HfSiC2 (P63mc) was studied in DFT-PBE, where its E_form equals -0.1 eV per atom. TlNaPb₂I₆ (P4/mmm) was studied in DFT-PBEsol, where its E_form equals -0.7 eV per atom. Experiment gives Zn3P2 (P42/nmc) a formation enthalpy of -159.1 kJ/mol (298 K). Zn₃P₂ (trizinc diphosphide) (Ia3̄) was studied in r²SCAN+D4+SOC (remark: doubtful: it includes the strain energy of another functional's geometry), where its E_form equals -0.2 eV per atom. Within AM05, PtCoGeSi (Pm) (remark: doubtful: it includes the strain energy of another functional's geometry) is found to have an E_form of -0.6 eV per atom. TaMoN₂ (P3̄m1) was studied in DFT-PBE (remark: doubtful: it includes the strain energy of another functional's geometry), where its E_form equals -0.7 eV per atom. Within PET-MAD-S 1.6 (machine-learned potential), Al5P4As (R3m) is found to have an E_form of -0.7 eV per atom. Within LAK, Ba₃HfTi₂O₉ (Amm2) (remark: doubtful: it includes the strain energy of another functional's geometry) is found to have an E_form of -3.5 eV per atom. YCrO₃ (yttrium orthochromite) (R3̄c) was studied in DFT (LDA) (remark: not the ground state), where its E_form equals -3.1 eV per atom. Within WC, LiMgPtSn (F4̄3m) is found to have an E_form of -0.7 eV per atom. Within PET-MAD-S 1.6 (machine-learned potential), CdSn₅Se₆ (Cmm2) is found to have an E_form of -0.3 eV per atom. In experiments on CoAl (Pm-3m), the formation enthalpy is -26.4 kcal/mol (CsCl type). B2 cobalt monoaluminide (Pm3̄m) was studied in rev-vdW-DF2, where its E_form equals -0.6 eV per atom. Within TPSS, CuInSnO4 (Pmc21) (remark: doubtful: it includes the strain energy of another functional's geometry) is found to have an E_form of -1.2 eV per atom. Within PET-OMat-S (machine-learned potential), HfZrSe₄ (C2/m) (remark: doubtful: it includes the strain energy of another functional's geometry) is found to have an E_form of -1.3 eV per atom. AlB₃N₂P₂ (Imm2) was studied in r²SCAN+rVV10 (remark: doubtful: it includes the strain energy of another functional's geometry), where its E_form equals -0.3 eV per atom. Within PET-OMat-S (machine-learned potential), InAl3AsSb3 (Cm) is found to have an E_form of -0.2 eV per atom. Mo₇Ag (C2/m) was studied in DFT-PBE (remark: doubtful: it includes the strain energy of another functional's geometry), where its E_form equals 0.3 eV per atom.